Calculations on Au₄TeSeS₆ [P1] with DFT (r2SCAN) yield an energy of formation of 0.05 eV per atom.

Calculations on Ti3W2Rh [I4/mmm] (I4/mmm order with 67% unlike pairs) with DFT (r2SCAN) yield an energy of formation of -0.26 eV per atom.

With BEEF-vdW, we obtain for Mg₂Hg₃SSe₄ [R3m] an energy of formation of -0.57 eV per atom.

Calculations on Co₈InSiAl₆ [Fmmm] (ferromagnetic order) with DFT (r2SCAN) (remark: doubtful: it includes the strain energy of another functional's geometry) yield an energy of formation of -0.41 eV per atom.

Calculations on NiAg8 [I4/mmm] with PET-OMat-S (machine-learned potential) yield an energy of formation of 0.07 eV per atom.

With DFT (r2SCAN), we obtain for TiCrIr6 [P4/mmm] (remark: doubtful) an energy of formation of -0.49 eV per atom.

Calculations on copper bismuth selenide (Cu₃BiSe₄) [I4̄2m] with DFT (PBEsol) yield an energy of formation of -0.16 eV per atom.

Calculations on V2WMn2 [R-3m] with RPA@r2SCAN yield an energy of formation of -0.06 eV per atom.

Calculations on rhombohedral NiLa2MnO6 [R-3] with DFT (r2SCAN) yield an energy of formation of -2.84 eV per atom.

Calculations on Ga₂B₄N₃As₃ [Amm2] with HSE06+D3(BJ) (remark: doubtful: it includes the strain energy of another functional's geometry) yield an energy of formation of 0.12 eV per atom.

Calculations on Au₂CuZn intermetallic [P4/mmm] with DFT (LDA) (remark: doubtful: it includes the strain energy of another functional's geometry) yield an energy of formation of -0.14 eV per atom.

Calculations on copper bismuth fluoride (CuBi₂F₈) [C2/m] with DFT (r2SCAN) (remark: doubtful: it includes the strain energy of another functional's geometry) yield an energy of formation of -2.31 eV per atom.

Calculations on thallium lanthanum indium chloride (TlLaIn₂Cl₆) [R3] with WC (remark: doubtful: it includes the strain energy of another functional's geometry) yield an energy of formation of -1.45 eV per atom.

With DFT (r2SCAN), we obtain for chromium selenide (Cr₃Se₄) [R3̄] an energy of formation of -0.39 eV per atom.

Calculations on In₃Ga₂P₂As₃ [Cm] with DFT (r2SCAN) yield an energy of formation of -0.40 eV per atom.

Calculations on LiMn2Rh3 [P4/mmm] with DFT (r2SCAN) yield an energy of formation of -0.30 eV per atom.

Calculations on Ba2SrWO6 [C2/m] with hybrid DFT (HSE06) yield an energy of formation of -2.81 eV per atom.

Calculations on barium lead silicide (Ba₃Pb₂Si₂) [Immm] with N12 (remark: doubtful: it includes the strain energy of another functional's geometry) yield an energy of formation of -0.29 eV per atom.

With DFT (PBEsol), we obtain for Ni9AlSn2 [P4/mmm] an energy of formation of -0.30 eV per atom.

With TPSS, we obtain for TaFe₂Al intermetallic [P4/mmm] (remark: doubtful: it includes the strain energy of another functional's geometry) an energy of formation of -0.37 eV per atom.

With r2SCAN-L, we obtain for RuCu₂ intermetallic [Cmcm] an energy of formation of 0.26 eV per atom.

With DFT (r2SCAN), we obtain for Pb₂SeS [P4̄m2] (remark: doubtful) an energy of formation of -0.43 eV per atom.

With PBEsol+D3(BJ), we obtain for cadmium mercury selenide (CdHgSe₂) [P3m1] (remark: doubtful: it includes the strain energy of another functional's geometry) an energy of formation of -0.30 eV per atom.

Calculations on zirconium hafnium nitride (ZrHf₃N₄) [Cmmm] with DFT (LDA) (remark: doubtful: it includes the strain energy of another functional's geometry) yield an energy of formation of -2.16 eV per atom.